{"formula": "4H-SiC", "sg": "P63mc, No. 186", "case": "vacancy-N pair (Vac_{C}–N_{C}), in the lowest form on its migration path", "xc": "PBEsol", "remark": "a rival form or path lies close; the pair may not be bound; not checked against measurements", "relaxation volume (charge +2, Fermi level at the valence band top) [Å³]": -3.6, "relaxation volume (charge +2, Fermi level at the conduction band bottom) [Å³]": -3.3}
{"formula": "beta-Ga2O3", "sg": "C2/m", "case": "Al on Ga's site next to interstitial O, in its lowest form at each charge", "xc": "HSE06", "remark": "not checked against measurements", "relaxation volume (charge 0) [Å³]": 4.9, "slope of the formation energy with tensile biaxial strain in the (001) plane (charge 0) [meV/%]": -88, "slope of the formation energy with tensile strain under uniaxial stress along [100] (charge 0) [meV/%]": 17}
{"formula": "monoclinic HfO2", "sg": "P21/c, No. 14", "case": "F replacing O (F_{O}), in its lowest form at each charge", "xc": "HSE06", "remark": "not checked against measurements", "relaxation volume (charge +1, Fermi level at the valence band top) [Å³]": 0.2, "relaxation volume (charge +1, Fermi level at the conduction band bottom) [Å³]": 0.3, "slope of the formation energy with tensile biaxial strain in the (001) plane (charge +1, Fermi level at the valence band top) [meV/%]": 15, "slope of the formation energy with tensile strain under uniaxial stress along [100] (charge +1, Fermi level at the valence band top) [meV/%]": 28}
{"formula": "diamond cubic Si", "sg": "Fd-3m", "case": "Cu on Si's site, in its lowest form at each charge", "xc": "HSE06", "remark": "the spin is unsure", "relaxation volume (charge -1, Fermi level at the valence band top) [Å³]": -3.9, "relaxation volume (charge -1, Fermi level at the conduction band bottom) [Å³]": -1.0, "slope of the formation energy with tensile biaxial strain in the (001) plane (charge -1, Fermi level at the valence band top, minimum over orientations) [meV/%]": -121, "slope of the formation energy with tensile biaxial strain in the (001) plane (charge -1, Fermi level at the valence band top, maximum over orientations) [meV/%]": 105, "slope of the formation energy with tensile strain under uniaxial stress along [110] (charge -1, Fermi level at the valence band top, minimum over orientations) [meV/%]": -56, "slope of the formation energy with tensile strain under uniaxial stress along [110] (charge -1, Fermi level at the valence band top, maximum over orientations) [meV/%]": 49}
{"formula": "alpha-Al2O3", "case": "C replacing Al (C_{Al}), in its lowest form at each charge", "xc": "HSE06", "remark": "not checked against measurements", "relaxation volume (charge -1, Fermi level at the valence band top) [Å³]": 1.7, "relaxation volume (charge -1, Fermi level at the conduction band bottom) [Å³]": -6.5, "slope of the formation energy with tensile biaxial strain in the (001) plane (charge -1, Fermi level at the valence band top) [meV/%]": -62, "slope of the formation energy with tensile strain under uniaxial stress along [100] (charge -1, Fermi level at the valence band top) [meV/%]": -22}
{"formula": "InGaZnO4", "sg": "P2/m, No. 10", "case": "Pt replacing Ga (Pt_{Ga}), with its cations ordered, in its lowest form at each charge", "xc": "HSE06", "remark": "not checked against measurements", "relaxation volume (charge -1, Fermi level at the valence band top) [Å³]": 7.7, "relaxation volume (charge -1, Fermi level at the conduction band bottom) [Å³]": 4.0, "slope of the formation energy with tensile biaxial strain in the (001) plane (charge -1, Fermi level at the valence band top) [meV/%]": -197, "slope of the formation energy with tensile strain under uniaxial stress along [100] (charge -1, Fermi level at the valence band top) [meV/%]": 10}
{"formula": "GaN", "case": "Li-F pair (Li_{Ga}–F_{N}), in its lowest form at each charge", "xc": "DD-r2SCAN", "remark": "not checked against measurements", "relaxation volume (charge +1, Fermi level at the valence band top) [Å³]": 5.6, "relaxation volume (charge +1, Fermi level at the conduction band bottom) [Å³]": 11.7, "slope of the formation energy with tensile biaxial strain in the (001) plane (charge +1, Fermi level at the valence band top) [meV/%]": -176, "slope of the formation energy with tensile strain under uniaxial stress along [100] (charge +1, Fermi level at the valence band top, minimum over orientations) [meV/%]": -66, "slope of the formation energy with tensile strain under uniaxial stress along [100] (charge +1, Fermi level at the valence band top, maximum over orientations) [meV/%]": -56}